Calculated properties

Crystal  Space group  Case  Method  Remark  Result
monoclinic BiAuO2  C2/m, monoclinic  -  MGGAC  doubtful  hole mass (harmonic mean over directions) 1.255 m_e
monoclinic Mg2Sb2O7  C2/m, monoclinic  -  DFT (r2SCAN)  -  hole mass (harmonic mean over directions) 4.217 m_e; shear modulus (Hill average) 40.53 GPa; Young's modulus (Hill average) 106.7 GPa; Poisson's ratio (Hill average) 0.317; longitudinal speed of sound in a polycrystal 5.809 km/s
rhombohedral Ga2MgSiO6  R3, rhombohedral  -  rSCAN  -  hole mass (harmonic mean over directions) 1.804 m_e
trigonal CsGeO6Cl  P312, trigonal  under uniaxial strain of -0.8% in the [11-20] direction  mBEEF  doubtful  hole mass (harmonic mean over directions) 6.183 m_e
orthorhombic ZnMnF4  Pnc2, orthorhombic  -  DFT (r2SCAN)  not the ground state; doubtful  hole mass (harmonic mean over directions) 3.392 m_e
trigonal Al2In4PAs5  P3m1, trigonal  -  DFT (PBEsol)  -  hole mass (harmonic mean over directions) 0.086 m_e; shear modulus (Hill average) 30.22 GPa; Young's modulus (Hill average) 78.06 GPa; elastic constant C11 105.9 GPa; elastic constant C12 45.24 GPa
orthorhombic SrS3  Aea2, orthorhombic  +1.2% equibiaxial strain in (001)  DFT (LDA)  -  hole mass (harmonic mean over directions) 0.595 m_e; energy relative to the unstrained cell 1.649 meV/atom; mean in-plane stress, positive in tension 0.949 GPa
monoclinic C6H16I2N2Pd  C2/c, monoclinic  at 2 GPa  r2SCAN+rVV10  doubtful  hole mass (harmonic mean over directions) 1.791 m_e
orthorhombic MoNb2O8  Cmm2, orthorhombic  -  DFT (PBEsol)  -  hole mass (harmonic mean over directions) 2.282 m_e
BaLa2Nb2O9  I4/mmm  -  rMS-RPBEl  -  hole mass (harmonic mean over directions) 1.668 m_e
orthorhombic Ta2Se5  Pmmn, orthorhombic  (001) plane strained biaxially by -3%, remaining dimensions unchanged  GLLB-SC  -  hole mass (harmonic mean over directions) 0.588 m_e
rhombohedral Be2Cd5Se2Te5  R3m, rhombohedral  -  DFT (PBEsol)  -  hole mass (harmonic mean over directions) 0.239 m_e
monoclinic C6H3Cl2NO2  P21/m, monoclinic  at 2 GPa  PBEsol+D3  -  hole mass (harmonic mean over directions) 3.583 m_e
orthorhombic GaScY2N4  Fmmm, orthorhombic  -  DFT (PBEsol)  -  hole mass (harmonic mean over directions) 0.334 m_e; energy relative to the Pmm2 order 5.692 meV/atom
trigonal Zn5MgS4Se2  P3m1, trigonal  at 2 GPa  DFT (PBEsol)  -  hole mass (harmonic mean over directions) 0.395 m_e
monoclinic C2HgN2S2  C2/m, monoclinic  -  TASK  -  hole mass (harmonic mean over directions) 1.365 m_e
C6N6O3  P21  +2.25% biaxial strain in the (001) plane  r2SCAN+rVV10  doubtful  hole mass (harmonic mean over directions) 4.457 m_e
triclinic C2Cl16Si6  P-1, triclinic  -  r2SCAN+D3(BJ)  doubtful  hole mass (harmonic mean over directions) 6.087 m_e
In5GaP5As  Pmm2  -  DFT (PBEsol)  -  hole mass (harmonic mean over directions) 0.112 m_e
trigonal TlHgRbCl6  P312, trigonal  -  BLYP  doubtful  hole mass (harmonic mean over directions) 4.395 m_e
Sr4BiBr5  C2/m  -  mBEEF  -  hole mass (harmonic mean over directions) 0.574 m_e
rhombohedral PbLa2I2  R-3m, rhombohedral  -0.5% equibiaxial strain in (001)  r2SCAN+rVV10  -  hole mass (harmonic mean over directions) 0.626 m_e; energy relative to the unstrained cell 0.421 meV/atom; mean in-plane stress, positive in tension -0.225 GPa
Ga2SeTe2  Imm2  -  TASK  -  hole mass (harmonic mean over directions) 0.745 m_e
orthorhombic NbTaRb2O6  Imm2, orthorhombic  -  WC  doubtful  hole mass (harmonic mean over directions) 1.626 m_e
cubic PbSr3O4  Pm-3m, cubic  -  LDA (VWN)  -  hole mass (harmonic mean over directions) 0.165 m_e
rhombohedral CuKRb2Cs2Sb2  R-3m, rhombohedral  -2% equibiaxial strain in (10-10)  DFT (PBEsol)  -  hole mass (harmonic mean over directions) 1.222 m_e; energy relative to the unstrained cell 2.905 meV/atom; mean in-plane stress, positive in tension -0.561 GPa
monoclinic C2H2N4O12  P21/c, monoclinic  -  rVV10  -  hole mass (harmonic mean over directions) 3.669 m_e
monoclinic In2Se5  Cc, monoclinic  ε = -3% along [100], all other strain components zero  rev-vdW-DF2  -  hole mass (harmonic mean over directions) 0.934 m_e; energy relative to the unstrained cell 4.381 meV/atom; uniaxial stress, positive in tension -1.710 GPa
BAl3P3As  P3m1  -  mBEEF  -  hole mass (harmonic mean over directions) 0.365 m_e
Mg3Al2SiO8  Cm  -0.5% biaxial strain in the (010) plane  HLE16  doubtful  hole mass (harmonic mean over directions) 3.596 m_e
In4Ga3AlAs8  P-4m2  -  TASK  -  hole mass (harmonic mean over directions) 0.144 m_e; median energy of the optical transitions 4.870 eV
C2H10N2O5  P21212  -  HSE06+D3(BJ)  doubtful  hole mass (harmonic mean over directions) 4.702 m_e